| formula | space group | system | theory | electronic DOS in a window of about ±0.2 eV centered on the Fermi energy [states/eV per atom] | spin polarisation in the vicinity of the Fermi level [%] | largest local spin magnetic moment μ_spin [μB] | total energy per atom referenced to zero strain [meV atom⁻¹] | uniaxial stress (+ tensile, − compressive) [GPa] |
|---|---|---|---|---|---|---|---|---|
| LaCo3Pd2 | Cmmm | -2% uniaxial strain along [010] | r²SCAN | 0.826 | -66.45 | 1.942 | 1.922 | -2.023 |